formula & symmetry & method & result \\
\hline
trigonal FeGa15Si16O48 & P31m & r²SCAN & bulk modulus 156 GPa \\
rhombohedral La2SeF4 & R-3m & r²SCAN & volume 16.8 Å³ per atom \\